DFT results

Q: What does r2SCAN+rVV10 give for a surface O atom (bonded to H and Al, and to Al of the adsorbate; donating an H bond to O; 0.2 Å above the adsorbate-free surface's top heavy atom) beside the adsorbed product of the step O-AlMe2* + H2O2 → O-AlMe(OMe)* + H2O (earlier: AlMe3 monomer binds at O-H and loses Me as CH4) on hydroxyl-terminated α-Al2O3(0001) at a bridging OH coverage of 15.3 nm⁻² (at a coverage of 0.73/nm²) (remark: the product may have lower forms)?
A: The bond distance R(O–H) is 0.99 Å, the bond distance R(O–Al) is 1.89 Å, the O(surface)-Al(adsorbate) bond distance is 1.85 Å and the r(H···O) as hydrogen-bond donor is 1.78 Å.

Task: estimate the r2SCAN+rVV10 result for a surface O atom (bonded to H and Zr, and to Zr of the adsorbate; 0.3 Å above the adsorbate-free surface's top heavy atom) beside intact adsorbed Zr(NEtMe)4 on hydroxylated (-111) face of monoclinic-phase ZrO2 bearing 4.5 bridging OH groups per square nanometer (at a coverage of 0.75/nm²) (remark: a bond of the surface opens).
Answer: bond distance R(O–H) 0.96 Å, bond distance R(O–Zr) 2.17 Å and O(surface)-Zr(adsorbate) bond distance 2.19 Å

Q: What does r2SCAN+rVV10 give for an O atom (in CH4GaO; bonded to H and Ga; accepting an H bond from O) of the adsorbed product of the step O-GaMe2* + H2O → O-GaMe(OH)* + CH4 (earlier: GaMe3 binds at O-H and loses Me as CH4) on surface-hydroxylated bixbyite-structured In2O3(111) bearing 3.4 bridge-bonded OH per nm² (at a coverage of 0.56/nm²) (remark: the product may have lower forms)?
A: The bond distance R(O–H) is 0.96 Å, the bond distance R(O–Ga) is 1.86 Å, the H-bond distance as acceptor, measured to the H on the donor O is 1.78 Å and the vertical distance above the highest heavy atom of the adsorbate-free surface is 1.8 Å.

Task: estimate the r2SCAN+rVV10 result for an O atom (bonded to H and Si, and to Hf of the surface; donating an H bond to O) of intact adsorbed SiMe3(OH) on hydroxylated monoclinic HfO2(-111), with 2.3 terminal OH and 2.3 bridging OH per nm² (coverage 0.76 per nm²).
Answer: bond distance R(O–H) 1.02 Å, bond distance R(O–Si) 1.68 Å, O–Hf bond length to the surface 2.26 Å, r(H···O) as hydrogen-bond donor 1.54 Å and vertical distance above the highest heavy atom of the adsorbate-free surface 0.4 Å